Calculated properties

r2SCAN+D4 run on HfTeSe [P2₁/m] finished: net moment = 0.0 μB per atom
DFT-r2SCAN run on Y₂CuGe₃ [Fmmm] finished: volume = 20 Å³ per atom